formula & case & method & remark & Ir-C bond length in the transition state (breaking bond) [Å] & d(C–H) at the transition state for the incipient bond [Å] & magnitude of the imaginary frequency at the transition state in the rigid-slab approximation [1/cm] & net Bader charge of the adsorbate at the transition state [e] & ΔE$_{ZPE}$‡ for the forward reaction [eV] \\
\hline
reaction Ir(CH2CHCHCH2)(Cp)* + H* → Ir(CH2CHCHCH2)* + CpH* on Ir(211) precovered with 5.5 H per nm² & 1.82 nm² cell & rev-vdW-DF2 & the barrier may be far too high, as the path may not begin at the reactant's lowest pose; the barrier may be too low, as DFT didn't follow the whole path; a lower path may have been missed; DFT didn't follow the whole path; the saddle is mainly another motion than the bond's breaking & 2.11 & 1.11 & 44 & 0.24 & 0.06 \\